reaction Ti(N(CH3)2)2Cl2* → Ti(N(CH3)2)Cl2* + N(CH3)2* on Si-terminated C54-TiSi2(111) precovered with 7.3 CH3 per nm², periodic surface cell of 1.36 square nanometres / harmonic transition-state theory on rev-vdW-DF2 (remark: this method missed its lab check on clean surfaces' barriers; the layer has a lower arrangement that the search missed; the surface itself rearranges; counts from the reactant's rearranged layer; the top may be too high, as its layer is in a higher form than the reactant's; may include a further rebuilding of the surface; a lower path, on which other bonds change too, may exist; may be too fast, as any rise to the separated fragments isn't counted) / log10 of the reactive sticking probability at 300 °C, assuming no blocking by the layer: -34.1
Al₃Ru₂ [#139], random distribution of Cl on the Al sublattice, 10% of Al sites, equivalent to 6.0 per 100 total lattice sites / LDA on PBEsol geometries / N(EF): 0.23 states/(eV atom)